[rev-vdW-DF2] CH₂N₄ [P1] (remark: doubtful): hole mass (harmonic mean over directions) = 2.553 m_e
[MS-B86bl] Lu₃As₂Se [P-3m1] (remark: doubtful: the cell isn't fully relaxed): density of states within about 0.2 eV of the Fermi level = 0.233 states/eV per atom
[SevenNet-0 (machine-learned potential)] NiAuSn₆ [R-3]: formation energy = -0.1 eV per atom
[SevenNet-0+D3(BJ) (machine-learned potential)] Cu₂MnTiS₄ [Fmm2], on the lattice of Cu2MnZrS4: shear modulus (Hill average) = 17.53 GPa, Young's modulus (Hill average) = 47.93 GPa, Poisson's ratio (Hill average) = 0.367, longitudinal speed of sound in a polycrystal = 4.667 km/s, transverse speed of sound in a polycrystal = 2.141 km/s, elastic Debye temperature = 267.1 K
[PET-MAD-S 1.6 (machine-learned potential)] Pb₃MoO₆ [C2/m], -1% biaxial strain in the (001) plane: energy relative to the unstrained cell = 1.209 meV/atom, mean in-plane stress, positive in tension = -1.297 GPa
[MACE-MPA-0 (machine-learned potential)] Fe₁₁Si₅ [Pm-3m]: volume = 11 Å³ per atom
[CHGNet 0.3.0 (machine-learned potential)] Zr6C2O [P42/mnm] (remark: without LO-TO splitting): highest zone-center phonon frequency = 453 cm⁻¹
[DFT-PBEsol] Ta2AsP [Imm2], Imm2 order with 17% unlike pairs: density of states within about 0.4 eV of the Fermi level = 0.198 states/eV per atom
[PET-MAD-S 1.6 (machine-learned potential)] In4NP2As [P3m1]: formation energy = -0.2 eV per atom
[PBEsol+SOC] dimanganese trisulfide (Mn₂S₃) [R-3c]: net magnetic moment = 0.0 μB per atom
[PBEsol+DMFT] Zr₄TiO₅ [C2/m]: calculated band gap = 0.0 eV
[HSE06+D3] GeCl₃ [R-3], at 1 GPa: calculated smallest direct gap = 4.952 eV, median energy of the optical transitions = 10.32 eV
[hybrid DFT (HSE06)] ScInGe [Cmcm]: elastic Debye temperature = 286.5 K
[r2SCAN+D3(BJ)] CH4N2Se [P21/c]: calculated band gap = 4.2 eV
[DFT-PBEsol] sodium zinc arsenate (NaZnAsO₄) [I-4]: elastic constant C33 = 28.05 GPa, elastic constant C44 = 27.35 GPa, Poisson's ratio (Hill average) = 0.296, longitudinal speed of sound in a polycrystal = 3.820 km/s, transverse speed of sound in a polycrystal = 2.057 km/s, elastic Debye temperature = 280.6 K
[DFT (r2SCAN)] Mg₂GaAl₃O₈ [R3m], -1.2% biaxial strain in the (10-10) plane: calculated smallest direct gap = 4.450 eV
[DFT (r2SCAN)] CsRb3Mn2Sb4 [Amm2]: spin polarisation near the Fermi level = 73.14 %, largest spin moment on one atom = 3.856 μB
[DFT (LDA)] Pb₆IrO [P-31m]: volume = 25 Å³ per atom
[hybrid DFT (HSE06)] Tl2S5 [C2/m]: calculated band gap = 0.8 eV [observed: Tl2S5 (phase not stated): band gap 1.5 eV]
[DFT (r2SCAN)] CrVZrN3 [P3m1] (remark: doubtful): formation energy = -1.2 eV per atom
[MGGAC] Ba₂ScRuO₆ [Fm-3m] (remark: not the ground state): net magnetic moment = 0.3 μB per atom
[rev-vdW-DF2] CoI3 [C2/m], -0.8% uniaxial strain along [010]: volume = 30 Å³ per atom
[PBEsol+U+SOC] TbPtP [F-43m]: net magnetic moment = 2.0 μB per atom
[DFT (r2SCAN)] TiFe₅ [F-43m] (remark: doubtful): calculated band gap = 0.0 eV